Computed values

transition-state theory on optB88-vdW//r2SCAN+rVV10 gives MoCl5 adsorbed on a full inhibitor layer of tris(dimethylamino)(methyl)silane (bound by SiMe(NMe2)3 → SiC5H15N2* + C2H6N*; 1.3 per nm²) on pristine W(110) (at a gas pressure of 10 Pa, in a 1.48 nm² simulation cell) (remark: not checked against measurements; the inhibitors move aside, over an unknown barrier; with estimated vibrations) a log10 of the equilibrium fractional coverage of the molecular (non-dissociated) precursor state at 400 °C, ignoring its reactions of 0.0.
transition-state theory on r2SCAN+rVV10 gives tricarbonyl(trimethylenemethane)ruthenium adsorbed on a full inhibitor layer of methanesulfonic acid (bound by MeSO3H → CH3SO3* + ½ H2; 5.7 per nm²), less one molecule per cell, on pristine Ru(0001) (at a gas pressure of 10 Pa, in a 1.57 nm² simulation cell) (remark: not checked against measurements; with estimated vibrations) a log10 of the equilibrium fractional coverage of the molecular (non-dissociated) precursor state at 250 °C, ignoring its reactions of -8.1.
transition-state theory on r2SCAN+rVV10 predicts that bis(cyclopentadienyl)cobalt adsorbed on a full inhibitor layer of acetic acid (bound by AcOH + OH* → C2H3O2* + H2O; 3.4 per nm²), less one molecule per cell, on a-SiO2 with an OH site density of 4.1 sites/nm² (at a gas pressure of 10 Pa, in a 1.45 nm² simulation cell) (remark: not checked against measurements; one patch of a glass that a learned potential made; the slab has a lower form; with estimated vibrations) has a log10 of the equilibrium fractional coverage of the molecular (non-dissociated) precursor state at 250 °C, ignoring its reactions of -7.2.
transition-state theory on HSE06-D3(BJ)//r2SCAN+rVV10 gives H2 adsorbed on non-crystalline Si3N4 with 4.3 NH2 and 4.3 NH groups per square nanometre and MoO2Br grafted onto N by reaction of MoO2Br2 with a surface N-H group (HBr released) (at a gas pressure of 10 Pa, in a 1.16 nm² simulation cell) (remark: not checked against measurements; one patch of a glass that a learned potential made; the precursor's own reaction is doubtful; the slab has a lower form) a log10 of the equilibrium fractional coverage of the molecular (non-dissociated) precursor state at 250 °C, ignoring its reactions of -7.2.
transition-state theory on rev-vdW-DF2//r2SCAN+rVV10 predicts that Mo(CO)6 adsorbed on a full inhibitor layer of pyridine (bound by pyridine → C5H4N* + ½ H2; 4.6 per nm²) on pristine Mo(110) (at a gas pressure of 10 Pa, in a 1.54 nm² simulation cell) (remark: not checked against measurements; with estimated vibrations) has a log10 of the equilibrium fractional coverage of the molecular (non-dissociated) precursor state at 250 °C, ignoring its reactions of -10.0.
transition-state theory on HSE06-D3(BJ)//r2SCAN+rVV10 gives H2O adsorbed on a full inhibitor layer of butanethiol (bound by BuSH + OH* → C4H9S* + H2O; 4.1 per nm²) on a-WO3 with 4.1 OH/nm² (W native oxide model) (at a gas pressure of 10 Pa, in a 1.46 nm² simulation cell) (remark: r2SCAN+rVV10 missed its lab check on layers' densities and losses; one patch of a glass that a learned potential made) a log10 of the equilibrium fractional coverage of the molecular (non-dissociated) precursor state at 250 °C, ignoring its reactions of -7.2.
transition-state theory on r2SCAN+rVV10 gives Mo(CO)6 adsorbed on a full inhibitor layer of 1-octanethiol (bound by OctSH + OH* → C8H17S* + H2O; 4.5 per nm²) on a-Al2O3 with an OH site density of 7.2 sites/nm² (at a gas pressure of 10 Pa, in a 1.11 nm² simulation cell) (remark: not checked against measurements; one patch of a glass that a learned potential made; the slab has a lower form; with estimated vibrations) a log10 of the equilibrium fractional coverage of the molecular (non-dissociated) precursor state at 250 °C, ignoring its reactions of -9.0.
transition-state theory on rev-vdW-DF2//r2SCAN+rVV10 predicts that tetrakis(dimethylamido)hafnium adsorbed on a full inhibitor layer of butanethiol (bound by BuSH → C4H9S* + ½ H2; 5.4 per nm²), less one molecule per cell, on pristine Pt(111) (at a gas pressure of 10 Pa, in a 1.67 nm² simulation cell) (remark: not checked against measurements; with estimated vibrations) has a log10 of the equilibrium fractional coverage of the molecular (non-dissociated) precursor state at 250 °C, ignoring its reactions of -9.5.
transition-state theory on rev-vdW-DF2//r2SCAN+rVV10 gives SiHCl3 adsorbed on hydrogen-terminated silicon (110) surface with one H atom on each topmost Si (at a gas pressure of 10 Pa, in a 1.25 nm² simulation cell) (remark: not checked against measurements) a log10 of the equilibrium fractional coverage of the molecular (non-dissociated) precursor state at 250 °C, ignoring its reactions of -9.8.
transition-state theory on r2SCAN+rVV10 gives tricarbonyl(trimethylenemethane)ruthenium adsorbed on a full inhibitor layer of acetic acid (bound by AcOH + OH* → C2H3O2* + H2O; 3.9 per nm²), less one molecule per cell, on a-Ta2O5 with an OH site density of 4.7 sites/nm² (at a gas pressure of 10 Pa, in a 1.27 nm² simulation cell) (remark: not checked against measurements; one patch of a glass that a learned potential made; the slab has a lower form; with estimated vibrations) a log10 of the equilibrium fractional coverage of the molecular (non-dissociated) precursor state at 250 °C, ignoring its reactions of -3.3.
transition-state theory on optB88-vdW//r2SCAN+rVV10 predicts that butanethiol adsorbed on native-oxide model for ruthenium consisting of a disordered RuO2 layer on Ru(0001) with 3.8 OH per square nanometre (at a gas pressure of 10 Pa, in a 1.57 nm² simulation cell) (remark: not checked against measurements; its electronic state is in doubt; one patch of a glass that a learned potential made) has a log10 of the equilibrium fractional coverage of the molecular (non-dissociated) precursor state at 250 °C, ignoring its reactions of -0.1.
transition-state theory on optB88-vdW//r2SCAN+rVV10 gives bis(ethylcyclopentadienyl)ruthenium adsorbed on a full inhibitor layer of trimethoxy(propyl)silane (bound by Si(nPr)(OMe)3 → SiC5H13O2* + CH3O*; 1.7 per nm²) on bare TiN(100) slab (at a gas pressure of 10 Pa, in a 1.78 nm² simulation cell) (remark: not checked against measurements; its electronic state is in doubt; with estimated vibrations) a log10 of the equilibrium fractional coverage of the molecular (non-dissociated) precursor state at 250 °C, ignoring its reactions of -7.0.
transition-state theory on optB88-vdW//r2SCAN+rVV10 predicts that trichloro(cyclopentadienyl)hafnium adsorbed on a full inhibitor layer of (dimethylamino)trimethylsilane (bound by SiMe3(NMe2) + H* → SiC3H9* + C2H7N; 2.5 per nm²), less one molecule per cell, on a-HfO2 with an OH site density of 6.7 sites/nm² (at a gas pressure of 10 Pa, in a 1.19 nm² simulation cell) (remark: not checked against measurements; one patch of a glass that a learned potential made; with estimated vibrations) has a log10 of the equilibrium fractional coverage of the molecular (non-dissociated) precursor state at 250 °C, ignoring its reactions of -2.8.
transition-state theory on ωB97M-V//r2SCAN+rVV10 gives (cyclopentadienyl)tris(dimethylamido)hafnium adsorbed on AlN(0001), with NH2 on three in four of the top Al atoms and NH3 on the rest (1.00 nm² cell, gas at 10 Pa) (remark: not checked against measurements; the polar slab has an unscreened field) a log10 of the equilibrium fractional coverage of the molecular (non-dissociated) precursor state at 250 °C, ignoring its reactions of -7.4.
transition-state theory on rev-vdW-DF2//r2SCAN+rVV10 gives HfCl4 adsorbed on a full inhibitor layer of butanethiol (bound by BuSH → C4H9S* + ½ H2; 6.1 per nm²) on pristine Cu(111) (at a gas pressure of 10 Pa, in a 1.48 nm² simulation cell) (remark: not checked against measurements; with estimated vibrations) a log10 of the equilibrium fractional coverage of the molecular (non-dissociated) precursor state at 250 °C, ignoring its reactions of -10.7.
transition-state theory on optB88-vdW//r2SCAN+rVV10 gives (cyclopentadienyl)trimethoxohafnium adsorbed on a-TiO2 with an OH site density of 4.1 sites/nm² (at a gas pressure of 10 Pa, in a 1.46 nm² simulation cell) (remark: not checked against measurements; one patch of a glass that a learned potential made) a log10 of the equilibrium fractional coverage of the molecular (non-dissociated) precursor state at 250 °C, ignoring its reactions of -0.2.